formula	space group	method	result
C2 Hf1 Nb1	P-3m1	PBE	DOS near EF (about ±0.2 eV) 0.329 states/eV per atom; mean carrier speed at the Fermi energy 5.324 10⁵ m/s
N2 Ti2 W1 Zr1	Amm2	PBEsol+SOC	DOS near EF (about ±0.2 eV) 0.548 states/eV per atom
Rb	Im-3m	AM05	DOS near EF (about ±0.2 eV) 0.891 states/eV per atom; mean carrier speed at the Fermi energy 7.330 10⁵ m/s
A15 V3Si	-	LDA	DOS near EF (about ±0.2 eV) 1.527 states/eV per atom